Compound & Space group & System & Theory & Remark & Result \\
\hline
InPd$_{3}$Er$_{2}$ & P$\bar{3}$m1 & - & r²SCAN & - & V/N 19.4 Å³/atom \\
viitaniemiite (NaCaAlPO$_{5}$HF$_{2}$) & - & - & r²SCAN & - & E$_{form}$ -2.95 eV atom⁻¹ \\
Ti$_{4}$CN & R$\bar{3}$m & - & r²SCAN & - & V/N 12.8 Å³/atom \\
CaPtGe2 & Immm & - & r²SCAN & - & magnetic moment per atom 0.00 μB per atom \\
BaYNi & Cmcm & (010) surface & RPBE & - & adsorption energy of atomic hydrogen at the GGA-RPBE level -0.62 eV; RPBE E$_{ad}$(CH$_{3}$) 0.47 eV; E$_{ads}$(H) − E$_{ads}$(CH$_{3}$) (RPBE) -1.09 eV \\
Tl$_{2}$Zr$_{4}$S(31$\bar{1}$) slab & C2/m & - & the study of adsorption in HSE06+D4 (starting from r2SCAN's structures) & - & H adsorption energy (HSE06+D4) -1.30 eV \\
SnPdTi$_{6}$ & Pm$\bar{3}$ & - & r²SCAN & the magnetic order is undecided & largest atomic magnetic moment 0.06 Bohr magnetons; magnetic polarization J 0.04 T; absolute spin polarisation at the Fermi level 7 %; energy gain of the FM state over the most stable alternative spin configuration 0.0 meV per magnetic atom \\
Ga$_{2}$Fe$_{4}$O$_{9}$(010) slab & Cc & on: anion & r2SCAN+U & - & adsorption energy of atomic hydrogen on a surface anion -1.33 eV \\
Al$_{5}$Ni$_{2}$Ba(103) slab & Immm & without spin polarization & r²SCAN & - & vacuum work function 3.45 eV \\
Zr$_{4}$MgN$_{5}$(001) slab & I4/m & - & r²SCAN & on (001), with the saddle 0.05 eV below the gas & DFT-r2SCAN reaction barrier for NH$_{3}$ dissociation starting from the free molecule and clean surface 0.00 eV \\
Ag$_{7}$Ca$_{2}$ & Cmcm & neutral V$_\text{Ca}$ & r²SCAN & - & total magnetic moment change ΔM upon vacancy formation 0.00 Bohr magnetons \\
Sc4In2O9 & P-3c1 & - & r²SCAN & - & STH level depth 1.37 eV; E$_{ST}$ (hole) 0.41 eV; O-centered hole polaron level depth 1.37 eV \\
SnGaY$_{2}$(012) slab & P2$_{1}$/m & - & r2SCAN+rVV10 & - & vacuum work function 3.87 eV \\
Ga$_{2}$SrSb$_{2}$O$_{7}$(11$\bar{2}$0) slab & R32 & - & r2SCAN+rVV10 & - & surface formation energy 0.86 J/m² \\
FeNi5Al2 & Pbam & (031) surface & r²SCAN & - & surface formation energy 2.25 J/m² \\
AuCs$_{4}$Cl$_{3}$ & P4/mmm & - & r2SCAN+rVV10 & - & magnetic moment per atom 0.00 μB per atom \\